Calculated properties

| Compound | Space group | System | Functional | Remark | Result |
|---|---|---|---|---|---|
| pristine Mo(110) | - | reaction SiMe2(C2H4CF3)(NMe2) → C7H15F3NSi* + H* (by C-H scission; SiMe2(C2H4CF3)(NMe2) = (dimethylamino)dimethyl(3,3,3-trifluoropropyl)silane), 1.12 nm² cell, gas at 10 Pa | transition-state theory on optB88-vdW//r2SCAN+rVV10 | r2SCAN+rVV10 missed its lab check on sticking probabilities; assumes that the H is carried off | log10 of the net rate per site in s⁻¹, ignoring competing reactions (150 °C) 4.3; log10 of the net rate per site in s⁻¹, ignoring competing reactions (250 °C) 4.2; log10 of the net rate per site in s⁻¹, ignoring competing reactions (350 °C) 3.9; log10 of the net rate per site in s⁻¹, ignoring competing reactions (450 °C) 3.2 |
| alpha-Al2O3 | R-3c | P on O's site, net spin 0 μB at charge +1 and 1 μB at charge 0 | HSE06 hybrid DFT | - | mass-weighted displacement ΔQ between the charge states (+1/0) 3.79 amu^½ Å; largest displacement of an atom between the charge states (+1/0) 0.60 Å |
| amorphous TiO2 surface with an OH density of 4.1 nm⁻² | - | reaction O-H* + MoCl5 → O-MoCl4* + HCl at a full inhibitor layer of trimethoxy(propyl)silane (bound by Si(nPr)(OMe)3 + H* → SiC5H13O2* + CH4O; 2.0 per nm²), 1.46 nm² cell | r2SCAN+rVV10 | not checked against measurements; one patch of a glass that a learned potential made; the separated products may be too high | reaction energy (from the separated reactants to the separated products) 0.17 eV |
| SiClN(CH3)2* → SiN(CH3)2* + Cl* on the Si-terminated NiSi2(111) surface | - | - | r2SCAN+rVV10//rev-vdW-DF2 | the same calculation in rev-vdW-DF2 missed its lab check | activation barrier from the adsorbed reactant 0.70 eV |
| Ta(NtBu)(NEt2)3 adsorbed on TiN(111), with a full layer of O in the places of the next N | - | coverage 0.68 per nm², intact | r2SCAN+rVV10 | an idealized termination; a bond of the surface opens | net Bader charge on the adsorbate 0.28 e; work function change on adsorption -1.96 eV |
| intralayer W interstitial in free-standing monolayer Janus 2H-WSSe | - | - | HSE06 hybrid DFT | a further charge may be stable | highest stable charge 1 e; lowest stable charge 0.00 e |
| Si₂O≡Si• centre near the interface of SiO2 on Si0.75Ge0.25(001) pseudomorphically strained to Si | - | 0.7 Å into the Si0.75Ge0.25 from interface 2, total charge 0, reaction: Si• + HF → Si-F + H | LC-ωPBE + transition-state theory with a kT/h prefactor | one path at one site in one model; the released atom ends up bonded, not free; not checked against measurements | log10 of the zero-point-corrected forward rate per second (at 125 °C) -0.3; log10 of the zero-point-corrected forward rate per second (at 400 °C) 5.3; log10 of the zero-point-corrected reverse rate per second (at 125 °C) -10.4; log10 of the zero-point-corrected reverse rate per second (at 400 °C) -0.7 |
| the gas-phase reaction Fe(CO)4(py) → Fe(CO)3(py) + CO | - | py: pyridine | CCSD(T)//PBE0-D3(BJ) | a ground state's spin is unsure; a large T1 diagnostic | bond dissociation enthalpy at 298 K 135.9 kJ/mol |
| amorphous InGaZnO4 with 6.9 OH per nm² | - | Cl atom (bonded to Al; accepting an H bond from O; one of 2 alike) of intact adsorbed AlCl3, coverage 0.86 per nm² | HSE06 ΔSCF on r2SCAN+rVV10 geometries | not checked against measurements; one small patch, and a learned potential made the glass; the surface is metastable, as it has a lower form; a bond of the surface opens | core-level Cl 2p3/2 binding-energy shift (relative to Cl bonded to Al in gaseous AlCl3) -2.51 eV |
| O vacancy with added N near the interface of SiO2 on Si0.5Ge0.5(001) strained to Si | - | 0.3 Å into the Si0.5Ge0.5 from interface 1 | HSE06 hybrid DFT | one site in one model; not checked against measurements | passivation reaction energy (negative if exothermic) exchanging atoms with N2 molecules (Fermi level at mid-gap of Si0.5Ge0.5) -1.28 eV; passivation reaction energy (negative if exothermic) from NH3, releasing 3/2 H2 (Fermi level at mid-gap of Si0.5Ge0.5) -0.17 eV |
| AlMe2Cl adsorbed on bare β-Si3N4(10-10) | - | coverage 0.76 per nm², reacted: split into AlCH3 (on N), CH3 (on Si) and Cl (on Si), 1 Al-C and 1 Al-Cl bonds opened | ωB97M-V//r2SCAN+rVV10 | not checked against measurements; counts from the monomer, though the vapour can be largely dimers | reactive adsorption energy from the gas (negative if exothermic) -7.58 eV |
| the reaction Ti(N(CH3)2)2Cl2* → Ti(N(CH3)2)Cl2* + N(CH3)2* on Al-terminated Al3Ti(110) | - | - | rev-vdW-DF2 | - | Ti-N distance in the transition state (breaking bond) 3.33 Å; magnitude of the transition state's imaginary frequency (rigid slab) 133 cm-1; net Bader charge on the adsorbate in the transition state -1.75 e; zero-point correction to the forward barrier -0.05 eV |